Q: What does r²SCAN+rVV10 give for Cs2Pb3HgBr8 (space group R3m)?
A: The formation energy is -1.2 eV/atom.

Q: What does r2SCAN give for Ba$_2$PtInO$_6$ (space group Fm-3m)?
A: The formation energy is -1.9 eV/atom.

Task: estimate the r²SCAN+rVV10 result for SrF (space group P4/nmm).
Answer: formation energy -3.2 eV/atom

Q: What does r2SCAN give for YTa$_2$Co$_9$ (space group R-3m)?
A: The formation energy is -0.1 eV/atom.

Task: estimate the r2SCAN result for SrLaZn$_2$ (space group P4/mmm).
Answer: formation energy -0.2 eV/atom

Q: What does r²SCAN+rVV10 give for Y$_4$As$_3$Te (space group P6$_3$/mmc)?
A: The formation energy is -1.8 eV/atom.

Task: estimate the r2SCAN result for ordered TiNiPdIn$_{0.5}$Al$_{0.5}$ (space group P-4m2).
Answer: formation energy -0.6 eV/atom

Q: What does r2SCAN give for LiThPt (space group P4/nmm)?
A: The formation energy is -0.9 eV/atom.

Task: estimate the r²SCAN+U result for KNa2PuI6 (space group R3).
Answer: formation energy -1.5 eV/atom

Q: What does r2SCAN give for YSc4S6 (space group Cmcm)?
A: The formation energy is -2.2 eV/atom.

Q: What does r²SCAN+rVV10 give for C$_5$H$_9$NO (space group P2$_1$/c)?
A: The formation energy is -0.3 eV/atom.

Q: What does r2SCAN give for V$_4$AuGa (space group Cmmm)?
A: The formation energy is -0.1 eV/atom.

Q: What does r2SCAN give for PaRuZn$_2$ (space group P2$_1$/m)?
A: The formation energy is -0.4 eV/atom.

Task: estimate the r2SCAN result for Fr$_2$LiAl$_3$F$_{12}$ (space group R-3m).
Answer: formation energy -3.7 eV/atom

Q: What does r2SCAN give for Ba$_6$RhPtAu$_2$ (space group R3)?
A: The formation energy is -0.6 eV/atom.

Task: estimate the r2SCAN result for TiRh$_2$ (space group Pnma).
Answer: formation energy -0.8 eV/atom

Task: estimate the r²SCAN+U result for TlPuWO$_6$ (space group Imma).
Answer: formation energy -2.3 eV/atom

Task: estimate the r2SCAN result for Ca3Pt2As3 (space group Cmcm).
Answer: formation energy -1.2 eV/atom

Task: estimate the r2SCAN result for CaYCu$_2$ (space group Fm-3m).
Answer: formation energy -0.1 eV/atom

Q: What does r²SCAN+U give for SrLaCuAlO5 (space group Pbcm)?
A: The formation energy is -2.9 eV/atom.

Q: What does r2SCAN give for ZrCo$_2$Ga$_3$ (space group Cmcm)?
A: The formation energy is -0.3 eV/atom.

Task: estimate the r²SCAN+rVV10 result for Ba$_7$I$_2$Cl$_{12}$ (space group P-6).
Answer: formation energy -2.9 eV/atom

Q: What does r2SCAN give for Ta$_2$Rh$_9$Zn (space group P4/mmm)?
A: The formation energy is -0.5 eV/atom.

Q: What does r2SCAN give for CrPdAu$_2$ (space group P4/mmm)?
A: The formation energy is -0.2 eV/atom.

Task: estimate the r²SCAN+U result for BiMnOsO$_6$ (space group P4$_2$nm).
Answer: formation energy -1.4 eV/atom

Q: What does r²SCAN+U+rVV10 give for CoMnO4 (space group P2/m)?
A: The formation energy is -1.3 eV/atom.

Q: What does r²SCAN+rVV10 give for C5H6BrNO4S (space group P21/c)?
A: The formation energy is -0.3 eV/atom.

Task: estimate the r2SCAN result for TiNbWZn (space group P4mm).
Answer: formation energy -0.1 eV/atom

Task: estimate the r²SCAN+rVV10 result for C13H9N2O3ReS (space group P-1, triclinic).
Answer: formation energy -0.2 eV/atom

Task: estimate the r2SCAN result for Sc$_2$Mn$_4$Co$_3$C$_3$ (space group C2/c).
Answer: formation energy -0.2 eV/atom

Q: What does r2SCAN give for VMnGa (space group I4mm)?
A: The formation energy is -0.3 eV/atom.

Q: What does r2SCAN give for Ba$_4$Y$_3$F$_{17}$ (space group P1)?
A: The formation energy is -4.4 eV/atom.